Simulation summary

When a surface Ir atom (bonded to O and 9 Ir, and to Ga of the adsorbate; 1.2 Å below the adsorbate-free surface's top heavy atom; one of 3 alike) beside reacted GaMe3 (split into CH3Ga (on Ir) and 2 × CH3 (on Ir)) on O-covered Ir(111) (0.25 ML, fcc sites, 2×2) (adsorbed at an areal density of 0.98/nm²) is calculated with PBEsol ΔSCF on r2SCAN+rVV10 geometries (remark: its lab check passed, but had no case like this; other products may be lower), the Ir 4f7/2 XPS peak position on a Fermi-referenced binding-energy scale calibrated with one measured line is 60.67 eV and the XPS chemical shift of Ir 4f7/2 from the substrate component is -0.13 eV.